1. lone Pt adatom on a coherently strained 2 ML Pt overlayer on Ru(0001): transition-state theory on r2SCAN+rVV10 (remark: not checked against measurements; the added element's arrangement is assumed) rate per path of hopping in the easiest direction (25 °C) 5.3e+07 s⁻¹, rate per path of hopping in the easiest direction (100 °C) 4.3e+08 s⁻¹, rate per path of hopping in the easiest direction (250 °C) 4.8e+09 s⁻¹, rate per path of hopping in the easiest direction (400 °C) 1.8e+10 s⁻¹